First-principles data

We ran a collision-limit estimate on CCSD(T)//PBE0-D3(BJ) on the gas-phase reaction BH2(CF3) → BH(CF3) + H (remark: not checked against measurements) and found that its log10 of an upper bound on the high-pressure rate constant in s⁻¹ at 200 °C is -32.6, its log10 of an upper bound on the high-pressure rate constant in s⁻¹ at 300 °C is -23.9 and its log10 of an upper bound on the high-pressure rate constant in s⁻¹ at 400 °C is -17.9. We ran a collision-limit estimate on ωB97M(2)//PBE0-D3(BJ) on the gas-phase reaction WOF4(SMe2) → WOF4 + Me2S (remark: not checked against measurements) and found that its log10 of an upper bound on the high-pressure rate constant in s⁻¹ at 200 °C is 8.8, its log10 of an upper bound on the high-pressure rate constant in s⁻¹ at 300 °C is 10.4 and its log10 of an upper bound on the high-pressure rate constant in s⁻¹ at 400 °C is 11.4. When the gas-phase reaction ZnBr2 → ZnBr + Br is calculated with a collision-limit estimate on ωB97M-V//PBE0-D3(BJ) (remark: not checked against measurements), the log10 of an upper bound on the high-pressure rate constant in s⁻¹ at 200 °C is -23.4, the log10 of an upper bound on the high-pressure rate constant in s⁻¹ at 300 °C is -16.4 and the log10 of an upper bound on the high-pressure rate constant in s⁻¹ at 400 °C is -11.4. We ran a collision-limit estimate on PBE0-D3(BJ) on the gas-phase reaction Sr(OMe)2 → Sr(OMe) + OMe (remark: not checked against measurements) and found that its log10 of an upper bound on the high-pressure rate constant in s⁻¹ at 200 °C is -22.4, its log10 of an upper bound on the high-pressure rate constant in s⁻¹ at 300 °C is -15.6 and its log10 of an upper bound on the high-pressure rate constant in s⁻¹ at 400 °C is -10.7. When the gas-phase reaction WO2I2 → WOI2 + O is calculated with a collision-limit estimate on r²SCAN-D4//PBE0-D3(BJ) (remark: not checked against measurements), the log10 of an upper bound on the high-pressure rate constant in s⁻¹ at 200 °C is -58.5, the log10 of an upper bound on the high-pressure rate constant in s⁻¹ at 300 °C is -45.1 and the log10 of an upper bound on the high-pressure rate constant in s⁻¹ at 400 °C is -35.8. When the gas-phase reaction ZnMe(OEt) → ZnMe + OEt is calculated with a collision-limit estimate on CCSD(T)//PBE0-D3(BJ) (remark: not checked against measurements), the log10 of an upper bound on the high-pressure rate constant in s⁻¹ at 200 °C is -24.3, the log10 of an upper bound on the high-pressure rate constant in s⁻¹ at 300 °C is -16.8 and the log10 of an upper bound on the high-pressure rate constant in s⁻¹ at 400 °C is -11.6. When the gas-phase reaction SiBr → Si + Br is calculated with a collision-limit estimate on PBE0-D3(BJ) (remark: not checked against measurements), the log10 of an upper bound on the high-pressure rate constant in s⁻¹ at 200 °C is -25.7, the log10 of an upper bound on the high-pressure rate constant in s⁻¹ at 300 °C is -18.6 and the log10 of an upper bound on the high-pressure rate constant in s⁻¹ at 400 °C is -13.7. When the gas-phase reaction GaH2(OiPr) → GaH(OiPr) + H is calculated with a collision-limit estimate on ωB97M-V//PBE0-D3(BJ) (remark: not checked against measurements), the log10 of an upper bound on the high-pressure rate constant in s⁻¹ at 200 °C is -20.1, the log10 of an upper bound on the high-pressure rate constant in s⁻¹ at 300 °C is -13.7 and the log10 of an upper bound on the high-pressure rate constant in s⁻¹ at 400 °C is -9.2. We ran a collision-limit estimate on ωB97M-V//PBE0-D3(BJ) on the gas-phase reaction TiCl3(OCH2CF3) → TiCl3 + OCH2CF3 (remark: not checked against measurements; unsure, as CCSD(T) disagrees) and found that its log10 of an upper bound on the high-pressure rate constant in s⁻¹ at 200 °C is -21.2, its log10 of an upper bound on the high-pressure rate constant in s⁻¹ at 300 °C is -14.2 and its log10 of an upper bound on the high-pressure rate constant in s⁻¹ at 400 °C is -9.2. When the gas-phase reaction ZrCl3(NMe2) → ZrCl3 + NMe2 is calculated with a collision-limit estimate on ωB97M(2)//PBE0-D3(BJ) (remark: not checked against measurements), the log10 of an upper bound on the high-pressure rate constant in s⁻¹ at 200 °C is -23.1, the log10 of an upper bound on the high-pressure rate constant in s⁻¹ at 300 °C is -15.8 and the log10 of an upper bound on the high-pressure rate constant in s⁻¹ at 400 °C is -10.6. When the gas-phase reaction GeMe3(OEt) → GeMe3 + OEt is calculated with a collision-limit estimate on ωB97M(2)//PBE0-D3(BJ) (remark: not checked against measurements), the log10 of an upper bound on the high-pressure rate constant in s⁻¹ at 200 °C is -24.3, the log10 of an upper bound on the high-pressure rate constant in s⁻¹ at 300 °C is -16.6 and the log10 of an upper bound on the high-pressure rate constant in s⁻¹ at 400 °C is -11.2. We ran a collision-limit estimate on ωB97M(2)//PBE0-D3(BJ) on the gas-phase reaction SiMe(OMe)3 → SiMe(OMe)2 + OMe (remark: not checked against measurements) and found that its log10 of an upper bound on the high-pressure rate constant in s⁻¹ at 200 °C is -37.5, its log10 of an upper bound on the high-pressure rate constant in s⁻¹ at 300 °C is -27.6 and its log10 of an upper bound on the high-pressure rate constant in s⁻¹ at 400 °C is -20.6.